Simulation summary

| formula | case | theory | lowest Wiberg bond order from Ga to the ligand's alcohol OH | highest Wiberg bond order from Ga to the ligand's alcohol OH | lowest Wiberg bond order from Ga to water | highest Wiberg bond order from Ga to water |
|---|---|---|---|---|---|---|
| aqueous [Ga(C2H6O2)(H2O)4]³⁺ | octahedral, singlet, ligand bound by 2 alcohol OH, protonated at coordinated alcohol O ×2; ligand, in any protonation state: ethylene glycol | ωB97M-V/SMD//B3LYP-D4 with no outer waters | 0.38 | 0.39 | 0.40 | 0.42 |